MS-PBEl predicts that trigonal WPt$_2$S$_4$Se$_2$ (space group No. 156) has a calculated band gap of 0.00 eV.
AM05 gives orthorhombic BeZnSeTe (space group No. 25) (biaxial ε$_∥$ = -3%, (010) plane) a calculated band gap of 1.05 eV.
r2SCAN gives orthorhombic Y$_4$Sb$_3$S (space group No. 25) (biaxial ε$_∥$ = +0.5%, (100) plane) a density of states within about 0.2 eV of the Fermi level of 0.343 states/eV per atom, an energy relative to the unstrained cell of 0.568 meV/atom and a mean in-plane stress, positive in tension of 0.649 GPa.
r2SCAN gives Mo2Cr2C3 (space group C2/m) a volume of 10.6 Å³/atom.
PBEsol predicts that orthorhombic PbCd$_2$HgSe$_4$ (space group No. 42) has a volume of 30.9 Å³/atom.
r2SCAN+D3(BJ) predicts that triclinic C$_{11}$H$_{12}$FIN$_4$O$_3$ (space group No. 1) (pressurized to 0.5 GPa) has a hole mass (harmonic mean over directions) of 2.220 m_e.
PET-MAD-S 1.6 (machine-learned potential) predicts that tetragonal MgRh$_4$Al$_3$ (space group No. 141) has a volume of 13.5 Å³/atom.
LDA gives tetragonal RuCuAl$_4$ (space group No. 123) (biaxial ε$_∥$ = +0.75%, (001) plane) a density of states within about 0.2 eV of the Fermi level of 0.444 states/eV per atom, an energy relative to the unstrained cell of 0.701 meV/atom and a mean in-plane stress, positive in tension of 1.208 GPa.
GFN1-xTB (tight binding) gives rhombohedral RuCo$_2$Si$_4$ (space group No. 166) a lowest optical phonon at the zone centre (negative if imaginary) of 131.3 cm⁻¹.
HSE06+D3 gives S (space group Cmcm) (at 3 GPa) a longest distance from S to its first shell of neighbours of 1.856 Å and a change in volume of -17.93 %.
PBEsol gives tetragonal Fe$_3$Ni$_2$ (space group No. 123) a volume of 10.8 Å³/atom.
PBEsol predicts that Sn2SiSe3S (space group Cc) has a hole mass (harmonic mean over directions) of 0.415 m_e and an energy relative to the Cm order with 56% unlike pairs of -16.77 meV/atom.
GFN1-xTB (tight binding) gives cubic Rh$_7$Ag (space group No. 225) (remark: without LO-TO splitting) a highest zone-center phonon frequency of 218 cm-1.
PET-MAD-S 1.6 (machine-learned potential) gives TaV7 (space group I4/mmm) a volume of 14.2 Å³/atom.
PBEsol predicts that rhombohedral Cd$_2$In$_2$O$_5$ (space group No. 160) (remark: doubtful: the gap is so narrow that the bands may be crossed or inverted) has a calculated band gap of 0.11 eV.
LDA predicts that TeAsCl (space group P3m1) has a shear modulus (Hill average) of 22.32 GPa, a Young's modulus (Hill average) of 55.82 GPa, an elastic constant C11 of 90.04 GPa, an elastic constant C12 of 22.82 GPa and an elastic constant C13 of 21.59 GPa.